Simulation summary

- bare Cu(111), Br atom (bonded to 3 Cu of the surface; one of 2 alike) of reacted GeBr4 (split into Br2Ge (on Cu) and 2 × Br (on Cu)), coverage 1.14 per nm²: RPBE ΔSCF on r²SCAN+rVV10 geometries (remark: its lab check passed, but had no case like this; other products may be lower) core-level Br 3d5/2 binding energy (from the Fermi level, calibrated to one measured line) 68.79 eV
- Ru(0001) surface with a 1/4 ML p(2×2) oxygen adlayer in hcp hollow sites, Br atom (bonded to Hf, and to Ru of the surface) of intact adsorbed HfBr4, 0.99 nm⁻² coverage: r²SCAN ΔSCF on r²SCAN+rVV10 geometries (remark: its lab check passed, but had no case like this; partly dissociated, with a bond stretched by over 18%; a bond of the surface opens) core-level Br 3d5/2 binding energy (from the Fermi level, calibrated to one measured line) 69.00 eV
- bare RuAl(110), Br atom (bonded to Si; one of 2 alike) of intact adsorbed SiBr4, coverage 1.00 per nm²: PBEsol ΔSCF on r²SCAN+rVV10 geometries (remark: its lab check passed, but had no case like this; at best metastable, as a reacted form is lower; a charge-transfer final state, so the main line may lie higher) core-level Br 3d5/2 binding energy (from the Fermi level, calibrated to one measured line) 70.24 eV
- SiO2(101) (α-cristobalite, single SiOH: 4.9 nm⁻²), Br atom (bonded to Hf; accepting an H bond from O; one of 4 alike) of intact adsorbed HfBr4, 0.61 nm⁻² coverage: r²SCAN ΔSCF on r²SCAN+rVV10 geometries (remark: its lab check passed, but had no case like this) core-level Br 3d5/2 binding energy (from the vacuum level of the adsorbate-free surface, calibrated to one measured line) 74.51 eV
- hydroxylated (0001) surface of α-Al2O3 with a bridging OH density of 15.3 nm⁻², Br atom (in Br3Hf; bonded to Hf; accepting an H bond from O; Br-Hf 2.61 Å) of the adsorbed product of the step O-H* + HfBr4 → O-HfBr3* + HBr, 0.73 nm⁻² coverage: r²SCAN ΔSCF on r²SCAN+rVV10 geometries (remark: its lab check passed, but had no case like this; the product may have lower forms) core-level Br 3d5/2 binding energy (from the vacuum level of the adsorbate-free surface, calibrated to one measured line) 72.69 eV